Compound; Space group; Method; Result
rhombohedral K2PbCdI6; R3, #146; r2SCAN+rVV10; "VBM-referenced center of mass of the occupied Cd 4d partial DOS -7.91 eV; I 5p electron count per atom (filled states) 5.5; VBM-referenced center of mass of the occupied I 5p partial DOS -1.26 eV"
tetragonal TiCuSi2; P4/nmm, #129; r²SCAN; "volume-normalized absorption cross section of a small nanosphere in water (400–700 nm) 12 μm²/μm³; volume-normalized absorption cross section of a small nanosphere in water (700–1350 nm) 4.5 μm²/μm³"